MgZn2Te3 [Cc], holes by HSE06 with spin–orbit coupling => Seebeck coefficient at 600 K and a carrier concentration of 1e+18 cm⁻³ 576 uV/K, Seebeck coefficient at 600 K and a carrier concentration of 1e+19 cm⁻³ 378 uV/K, Seebeck coefficient at 600 K and a carrier concentration of 1e+20 cm⁻³ 192 uV/K, Seebeck coefficient at 600 K and a carrier concentration of 1e+21 cm⁻³ 61 uV/K
monoclinic K2C2O4·H2O [C2/c], free holes by r2SCAN with spin–orbit coupling (remark: The holes are so heavy that they may hop rather than move in bands, which the calculation assumes) => Seebeck coefficient at 600 K and a carrier concentration of 1e+18 cm⁻³ 831 uV/K, Seebeck coefficient at 600 K and a carrier concentration of 1e+19 cm⁻³ 632 uV/K, Seebeck coefficient at 600 K and a carrier concentration of 1e+20 cm⁻³ 434 uV/K, Seebeck coefficient at 600 K and a carrier concentration of 1e+21 cm⁻³ 236 uV/K
orthorhombic BaSn2O3 [Imma], free holes by r2SCAN with spin–orbit coupling (remark: The undoped crystal's own electrons and holes change the coefficient by 10 μV/K or more up to 10¹⁸ per cm³ at 900 K, and the second set's often at heavier doping and lower temperature too. Those values hang on the gap, and on giving electrons and holes the same relaxation time. r2SCAN usually makes a gap too narrow. HSE06 gives these bands a gap of 1.28 eV) => Seebeck coefficient at 600 K and a carrier concentration of 1e+18 cm⁻³ 582 uV/K, Seebeck coefficient at 600 K and a carrier concentration of 1e+19 cm⁻³ 386 uV/K, Seebeck coefficient at 600 K and a carrier concentration of 1e+20 cm⁻³ 199 uV/K, Seebeck coefficient at 600 K and a carrier concentration of 1e+21 cm⁻³ 53 uV/K
orthorhombic Ca3LaP2N [Immm], electron carriers by r2SCAN with spin–orbit coupling (remark: The undoped crystal's own electrons and holes change the coefficient by 10 μV/K or more up to 10¹⁸ per cm³ at 900 K, and the second set's often at heavier doping and lower temperature too. Those values hang on the gap, and on giving electrons and holes the same relaxation time. r2SCAN usually makes a gap too narrow. HSE06 gives these bands a gap of 1.41 eV) => Seebeck coefficient at 600 K and a carrier concentration of 1e+18 cm⁻³ -489 uV/K, Seebeck coefficient at 600 K and a carrier concentration of 1e+19 cm⁻³ -295 uV/K, Seebeck coefficient at 600 K and a carrier concentration of 1e+20 cm⁻³ -128 uV/K, Seebeck coefficient at 600 K and a carrier concentration of 1e+21 cm⁻³ -58 uV/K
monoclinic YAs3O9 [Cc], free holes by r2SCAN with spin–orbit coupling (remark: The holes are so heavy that they may hop rather than move in bands, which the calculation assumes) => Seebeck coefficient at 600 K and a carrier concentration of 1e+18 cm⁻³ 768 uV/K, Seebeck coefficient at 600 K and a carrier concentration of 1e+19 cm⁻³ 570 uV/K, Seebeck coefficient at 600 K and a carrier concentration of 1e+20 cm⁻³ 371 uV/K, Seebeck coefficient at 600 K and a carrier concentration of 1e+21 cm⁻³ 171 uV/K
orthorhombic SrLu2O4 [Cmcm], free holes by r2SCAN with spin–orbit coupling => Seebeck coefficient at 600 K and a carrier concentration of 1e+18 cm⁻³ 745 uV/K, Seebeck coefficient at 600 K and a carrier concentration of 1e+19 cm⁻³ 547 uV/K, Seebeck coefficient at 600 K and a carrier concentration of 1e+20 cm⁻³ 350 uV/K, Seebeck coefficient at 600 K and a carrier concentration of 1e+21 cm⁻³ 165 uV/K
Zr2Ni2GaBi [I-42d], holes by HSE06 with spin–orbit coupling => Seebeck coefficient at 600 K and a carrier concentration of 1e+18 cm⁻³ 379 uV/K, Seebeck coefficient at 600 K and a carrier concentration of 1e+19 cm⁻³ 499 uV/K, Seebeck coefficient at 600 K and a carrier concentration of 1e+20 cm⁻³ 308 uV/K, Seebeck coefficient at 600 K and a carrier concentration of 1e+21 cm⁻³ 127 uV/K
monoclinic ordered Cs0.5Li0.5F [C2/c], electron carriers by r2SCAN with spin–orbit coupling => Seebeck coefficient at 600 K and a carrier concentration of 1e+18 cm⁻³ -496 uV/K, Seebeck coefficient at 600 K and a carrier concentration of 1e+19 cm⁻³ -300 uV/K, Seebeck coefficient at 600 K and a carrier concentration of 1e+20 cm⁻³ -126 uV/K
trigonal Bi2Sn2Te5 [P-3m1], electron carriers by r2SCAN with spin–orbit coupling (remark: The undoped crystal's own electrons and holes change the coefficient by 10 μV/K or more up to 10¹⁹ per cm³ at 300 K, up to 10²⁰ at 600 K and up to 10²⁰ at 900 K, and the second set's often at heavier doping and lower temperature too. Those values, of which some even have their sign reversed, hang on the overlap, and on giving electrons and holes the same relaxation time. r2SCAN can close a real gap. HSE06 gives these bands no gap) => Seebeck coefficient at 600 K and a carrier concentration of 1e+18 cm⁻³ 114 uV/K, Seebeck coefficient at 600 K and a carrier concentration of 1e+19 cm⁻³ 102 uV/K, Seebeck coefficient at 600 K and a carrier concentration of 1e+20 cm⁻³ -17 uV/K
monoclinic InTeBr [P2_1/c], free holes by HSE06 with spin–orbit coupling => Seebeck coefficient at 600 K and a carrier concentration of 1e+18 cm⁻³ 562 uV/K, Seebeck coefficient at 600 K and a carrier concentration of 1e+19 cm⁻³ 366 uV/K, Seebeck coefficient at 600 K and a carrier concentration of 1e+20 cm⁻³ 186 uV/K, Seebeck coefficient at 600 K and a carrier concentration of 1e+21 cm⁻³ 71 uV/K
orthorhombic Bi2OS2 [Cmc2_1], free holes by r2SCAN with spin–orbit coupling (remark: The undoped crystal's own electrons and holes change the coefficient by 10 μV/K or more up to 10¹⁸ per cm³ at 900 K, and the second set's often at heavier doping and lower temperature too. Those values hang on the gap, and on giving electrons and holes the same relaxation time. r2SCAN usually makes a gap too narrow. HSE06 gives these bands a gap of 1.29 eV) => Seebeck coefficient at 600 K and a carrier concentration of 1e+18 cm⁻³ 594 uV/K, Seebeck coefficient at 600 K and a carrier concentration of 1e+19 cm⁻³ 396 uV/K, Seebeck coefficient at 600 K and a carrier concentration of 1e+20 cm⁻³ 208 uV/K, Seebeck coefficient at 600 K and a carrier concentration of 1e+21 cm⁻³ 73 uV/K
hexagonal BaAgP [P6_3/mmc], electron carriers by r2SCAN with spin–orbit coupling (remark: The undoped crystal's own electrons and holes change the coefficient by 10 μV/K or more up to 10¹⁹ per cm³ at 600 K and up to 10²⁰ at 900 K, and the second set's often at heavier doping and lower temperature too. Those values, of which some even have their sign reversed, hang on the gap, and on giving electrons and holes the same relaxation time. r2SCAN usually makes a gap too narrow. HSE06 gives these bands a gap of 0.74 eV) => Seebeck coefficient at 600 K and a carrier concentration of 1e+18 cm⁻³ -78 uV/K, Seebeck coefficient at 600 K and a carrier concentration of 1e+19 cm⁻³ -410 uV/K, Seebeck coefficient at 600 K and a carrier concentration of 1e+20 cm⁻³ -247 uV/K, Seebeck coefficient at 600 K and a carrier concentration of 1e+21 cm⁻³ -114 uV/K
orthorhombic BaSrMgP2 [Cmc2_1], electron carriers by HSE06 with spin–orbit coupling => Seebeck coefficient at 600 K and a carrier concentration of 1e+18 cm⁻³ -541 uV/K, Seebeck coefficient at 600 K and a carrier concentration of 1e+19 cm⁻³ -346 uV/K, Seebeck coefficient at 600 K and a carrier concentration of 1e+20 cm⁻³ -180 uV/K, Seebeck coefficient at 600 K and a carrier concentration of 1e+21 cm⁻³ -81 uV/K
orthorhombic BaCrO4 [Pnma], electron carriers by r2SCAN with spin–orbit coupling (remark: The electrons are so heavy that they may hop rather than move in bands, which the calculation assumes) => Seebeck coefficient at 600 K and a carrier concentration of 1e+18 cm⁻³ -857 uV/K, Seebeck coefficient at 600 K and a carrier concentration of 1e+19 cm⁻³ -659 uV/K, Seebeck coefficient at 600 K and a carrier concentration of 1e+20 cm⁻³ -460 uV/K, Seebeck coefficient at 600 K and a carrier concentration of 1e+21 cm⁻³ -262 uV/K
triclinic BaY2Si2O7F2 [P-1], free holes by HSE06 with spin–orbit coupling (remark: The holes are so heavy that they may hop rather than move in bands, which the calculation assumes) => Seebeck coefficient at 600 K and a carrier concentration of 1e+18 cm⁻³ 735 uV/K, Seebeck coefficient at 600 K and a carrier concentration of 1e+19 cm⁻³ 536 uV/K, Seebeck coefficient at 600 K and a carrier concentration of 1e+20 cm⁻³ 337 uV/K, Seebeck coefficient at 600 K and a carrier concentration of 1e+21 cm⁻³ 131 uV/K
glaserite-type K3ErV2O8 [P-3m1], electron carriers by DFT-HSE06 => Seebeck coefficient at 600 K and a carrier concentration of 1e+18 cm⁻³ -711 uV/K, Seebeck coefficient at 600 K and a carrier concentration of 1e+19 cm⁻³ -513 uV/K, Seebeck coefficient at 600 K and a carrier concentration of 1e+20 cm⁻³ -317 uV/K, Seebeck coefficient at 600 K and a carrier concentration of 1e+21 cm⁻³ -141 uV/K